Simulation summary

DFT (PBEsol) predicts that BeCd2Te2Se (space group Cm) has a mean distance from the Cd site to its 4 nearest neighbours of 2.710 Å.
r2SCAN meta-GGA predicts that ordered Sc0.8Ga0.2N (space group I-4m2, tetragonal) has a mean electron mass of 0.98 m_e.